compound, theory, remark, result
Ag2BaS2(0001)/TlSbTe2(0001) heterostructure, r²SCAN+rVV10 with HSE06 band edges, -, valence band lineup (Ag2BaS2 measured from TlSbTe2) -1.22 eV
RuAl(100)/Y6WO12(11-20) Schottky contact, r²SCAN+rVV10 with HSE06 band edges, this method failed a lab check: a barrier's change between two metals on one substrate, Schottky barrier to the conduction band 0.95 eV; Schottky barrier to the valence band 3.46 eV
P-6m2 MoC(10-10) on Pnma LaScO3(001), r²SCAN+rVV10, -, shortest distance across the interface 1.40 angstrom; interfacial dipole energy 2.35 eV
PdCl2 homobilayer, r²SCAN+rVV10, -, W_sep 0.26 J/m²; interfacial shear stiffness 24.4 GPa/nm; van der Waals gap (nucleus to nucleus) 2.593 angstrom
Pt2B(0001) grown on ferroelectric orthorhombic HfO2(210), r²SCAN+rVV10, this method failed a lab check: work of separation, ideal work of separation 1.38 J/m²
P-6m2 WN(0001) on I4/mcm W5Si3(110), r²SCAN+rVV10, -, ideal work of separation 6.26 J/m²; shortest distance across the interface 2.53 angstrom; V_CPD 0.67 eV
largely disordered LuTi in contact with amorphous HfO2, r2SCAN meta-GGA, a learned potential made the glass; this method failed its lab check, metal gate effective work function 3.393 eV
Th(110) grown on BiSe2(100), r²SCAN+rVV10, this method failed a lab check: work of separation, ideal work of separation 2.97 J/m²
Rh(001)/LaAlO3(10−14) interface, r²SCAN+rVV10 with HSE06 band edges, -, Schottky barrier to the conduction band 2.05 eV
GaSe on Mo0.25W0.75Se2, r²SCAN+rVV10 with HSE06 band edges, this method failed a lab check: barrier for holes, valence band lineup (Mo0.25W0.75Se2 measured from GaSe) 1.004 eV
TiC(100)/Bi2Se3(0001) Schottky contact, r²SCAN+rVV10 with HSE06 band edges, this method failed a lab check: a barrier's change between two metals on one substrate, Schottky barrier to the valence band 1.05 eV
"AlInAs2(001) [zincblende (100)]/CdSnP2(100) heterostructure, fit 3", r²SCAN+rVV10, not checked against measurements, valence band lineup (AlInAs2 measured from CdSnP2) 0.12 eV; conduction band lineup (AlInAs2 measured from CdSnP2) 0.42 eV
MoS2 on BiOI, r²SCAN+rVV10, -, E_bind 14.10 meV/Å^2; interface spacing 3.587 angstrom; interface dipole potential step 0.078 eV
"CuAlSe2(101)/AgGaS2(101) heterostructure, fit 3", r²SCAN+rVV10 with HSE06 band edges, this method missed its lab check, valence band lineup (CuAlSe2 measured from AgGaS2) 0.35 eV; conduction band lineup (CuAlSe2 measured from AgGaS2) 0.39 eV
2D heterostructure MoTeSe/HfS2, r²SCAN+rVV10 with HSE06 band edges, this method failed a lab check: barrier for holes, valence band lineup (HfS2 measured from MoTeSe) -1.058 eV
monolayer PdSe2 in contact with WSi2(110), r²SCAN+rVV10 with HSE06 band edges, "the sheet didn't stay whole; this method failed a lab check: a barrier's change between two contacts, against spectra", Schottky barrier to the conduction band 0.798 eV; Schottky barrier to the valence band 1.447 eV